First-principles data

crystal & symmetry & system & functional & remark & result \\
\hline
orthorhombic Zn$_4$Te$_2$SSe & Amm2, orthorhombic & - & r2SCAN meta-GGA & doubtful: it includes the strain energy of another functional's geometry & energy of mixing from Zn4S3Se and Zn4Te3Se in the Amm2 structure 32.40 meV/atom \\
CuAl2-type Ta$_2$Ni & I4/mcm, tetragonal & (101) slab, 3.8 Å film & MACE-MPA-0 (machine-learned potential) & - & surface energy 2.59 J/m2 \\
trigonal CdZnSeTe & P3m1, trigonal & - & Stillinger-Weber (force field) & - & highest zone-centre vibration of the computed cell 301.3 cm⁻¹ \\
orthorhombic InGaAlAs$_3$ & Imm2, orthorhombic & neutral Va$_{As}$ center (next to 2 Al and 2 In), 30-atom cell, from the pure elements & SevenNet-0 (machine-learned potential) & - & defect formation energy 2.24 eV \\
hexagonal Mn$_3$Sn & P6$_3$/mmc, hexagonal & (0001) slab, 8.5 Å film & r2SCAN meta-GGA & doubtful & work function 4.28 eV \\
InAl4GaN6 & P1 & - & HSE06@PBE & - & calculated band gap 3.88 eV \\
wurtzite AlN & P63mc & (10-10) surface, 8.1 Å film & PBEsol+D3(BJ) & doubtful: it includes the strain energy of another functional's geometry & surface energy 2.70 J/m2 \\
monoclinic Bi$_3$SbTe$_6$ & Cm, monoclinic & - & DFT-LDA & doubtful: it includes the strain energy of another functional's geometry & energy of formation -0.18 eV/atom \\
trigonal ordered Cd$_{0.5}$Hg$_{0.5}$Te & P3m1, trigonal & (11$\bar{2}$0) slab, 9.2 Å film & DFT (PBE) & - & ionization energy 5.14 eV \\
MnP-type rhodium germanide & - & (100) slab, 11.4 Å film & DFT (PBEsol) & - & work function 4.60 eV \\
monoclinic Sr$_2$HfZrO$_6$ & P2$_1$/c, monoclinic & - & DFT (PBE) & - & mean electron mass 0.69 m_e \\
rhombohedral CuZn & R$\bar{3}$m, rhombohedral & Al$_{Zn}$ center, 1 in 16 & DFT (PBEsol) & - & lattice constant a 2.616 Å; lattice constant c 12.49 Å; mean distance from the doped site to its 12 nearest neighbours 2.600 Å; change in volume per atom 0.268 % \\